Computed values

C in Fd-3m, no. 227, substitutional Ge adjacent to substitutional Mg, charge -1, spin 1/2, about Cs symmetry, nucleus: C with 4 C at 1.51 to 1.55 Å, 4.37 Å from the atom with the most spin, mean of 2 alike by DD-PBE0 on HSE06 geometries → isotropic ¹³C hyperfine coupling constant 15.7 MHz, dipolar ¹³C hyperfine coupling constant T (A∥ = a_iso + 2T) 1.19 MHz, spin density integrated over the atom's Voronoi cell 0.013 electrons
4H-SiC in P6_3mc, no. 186, B substituting for C adjacent to P substituting for C, 4H polytype, charge +1, spin 1/2, on the quasi-cubic site of C and the quasi-cubic site of C, about C1 symmetry, nucleus: C with 4 Si at 1.88 to 1.90 Å, 3.07 Å from the atom with the most spin by HSE06 → isotropic ¹³C hyperfine coupling constant 18.5 MHz, dipolar ¹³C hyperfine coupling constant T (A∥ = a_iso + 2T) 8.09 MHz, spin density integrated over the atom's Voronoi cell 0.075 electrons, PAW-sphere s spin population of the atom 0.004 electrons, N_p↑ − N_p↓ in the atom's PAW sphere 0.043 electrons